Compound & Symmetry & Functional & Remark & Energy of mixing from BaCuCrTe3 and BaCuCrS3 in the P21/m structure [meV/atom] \\
\hline
ordered BaCuCrTe$_{0.5}$S$_{2.5}$ & Pm & hybrid DFT (HSE06) & doubtful: it includes the strain energy of another functional's geometry & 46.32 \\